## Si on Hf's site near the interface of amorphous HfO2 on amorphous InGaZn4O7, 2.5 Å into the amorphous HfO2 from interface 1, at a site bonded to 7 O
r2SCAN results
remark: one site in one model; shallow levels aren't counted; includes a wider rearrangement of the stack
energetically favored charge state with the Fermi level at the top of the valence band of amorphous InGaZn4O7: 2 e
equilibrium charge state at EF = EC in a-InGaZn4O7: 0.00 e

## defect complex of an oxygen vacancy and an added nitrogen atom near the a-Al2O3/a-InGaZn4O7 heterointerface, 0.2 Å deep in a-Al2O3, measured from interface 1
HSE06 results
remark: one site in one model; shallow levels aren't counted; the passivant doesn't stay bonded at the defect; the defect moves or rebonds away from this site; includes a wider rearrangement of the stack; a more oxidized form may be more stable; a charge that is stable in HSE06 wasn't tried in r2SCAN
energetically favored charge state with the Fermi level at the top of the valence band of amorphous InGaZn4O7: 5 e